PBE0-D3(BJ)//ωB97X-D3(BJ) run on ion-pair production in the gas phase (e + SiHI₂ → SiHI⁺ + I⁻ + e) (remark: not checked against measurements) finished: thermochemical threshold energy at 0 K = 7.81 eV
CCSD(T)//ωB97X-D3(BJ) run on dissociative electron ionization of gaseous Al(allyl) to the allyl cation, a neutral aluminum atom and 2 electrons (remark: not checked against measurements) finished: thermochemical threshold energy at 0 K = 10.75 eV
r2SCAN-D4//ωB97X-D3(BJ) run on C₂H₄ + F⁻ channel of DEA to gaseous CH₂FCH₂, parent molecule: 2-fluoroethyl radical (remark: not checked against measurements) finished: thermochemical threshold energy at 0 K = -1.03 eV
CCSD(T)//ωB97X-D3(BJ) run on ion-pair production in the gas phase (e + BH₃(OH₂) → BH₂(OH₂)⁺ + H⁻ + e) (remark: not checked against measurements) finished: thermochemical threshold energy at 0 K = 9.25 eV
r2SCAN-D4//ωB97X-D3(BJ) run on the gas-phase ion-pair formation e⁻ + CF3NO → CF2NO⁺ (much stretched) + F⁻ + e⁻, parent molecule: trifluoronitrosomethane (remark: not checked against measurements; a ground state's spin is unsure; DFT may falsely share the charge between the ion's pieces) finished: thermochemical threshold energy at 0 K = 10.49 eV
B2GP-PLYP-D3(BJ)//ωB97X-D3(BJ) run on the gas-phase dissociative ionization e⁻ + GaMe(NCO) → GaMe + NCO⁺ + 2 e⁻ (remark: not checked against measurements) finished: thermochemical threshold energy at 0 K = 14.75 eV
PBE0-D3(BJ)//ωB97X-D3(BJ) run on gas-phase ion-pair formation e⁻ + GeMe3(CH2tBu) → GeMe3⁻ + CH2tBu⁺ (rearranged) + e⁻ (remark: not checked against measurements) finished: thermochemical threshold energy at 0 K = 8.50 eV
PBE0-D3(BJ)//ωB97X-D3(BJ) run on GaF(NH₂) + F⁻ channel of DEA to gaseous GaF₂(NH₂) (remark: not checked against measurements) finished: thermochemical threshold energy at 0 K = 2.02 eV